DFT results

compound, space group, case, functional, result
Bi6In2Sr5, "Pbam, No. 55", "(120) facet, a half-occupied layer of Sr termination above SrBi", r²SCAN+rVV10, surface energy 0.5 J/m2
La3MnFeS7, P63, "(10-10) surface, ending in S over S and La", r2SCAN meta-GGA, moment within spheres of topmost atoms (Fe) 3.58 μB; moment within spheres of topmost atoms (Mn) 4.19 μB